Simulation summary

With r2SCAN+rVV10, we obtain for an M-phase (P21/c) HfO2 (110) film with 8 layers of metal ions and vacuum on both sides (2 H2O adsorbed on each surface per 38 Å² cell) (remark: not checked against measurements) a deviation of the cation interplanar spacing d_1,2 from its bulk value (planes indexed from the surface, averaged over the two film surfaces) of -6.2 %, a deviation of the cation interplanar spacing d_2,3 from its bulk value (planes indexed from the surface, averaged over the two film surfaces) of 2.4 %, a deviation of the cation interplanar spacing d_3,4 from its bulk value (planes indexed from the surface, averaged over the two film surfaces) of -1.6 % and a deviation of the cation interplanar spacing d_4,5 from its bulk value (planes indexed from the surface, averaged over the two film surfaces) of 0.9 %.